Simulation summary

Ru2SeS3 [R-3] / r2SCAN+rVV10 / shear modulus: 122 GPa / Young's modulus: 298 GPa
ZnInSbTe [R-3m, no. 166] / r2SCAN+rVV10 / shear modulus: 15 GPa / Young's modulus: 39 GPa
LiCu2O2 [Pnma, no. 62] / r2SCAN+U / shear modulus: 48 GPa / Young's modulus: 124 GPa
V2PtSnSb2 [Cmcm] / DFT (r2SCAN) / shear modulus: 35 GPa / Young's modulus: 93 GPa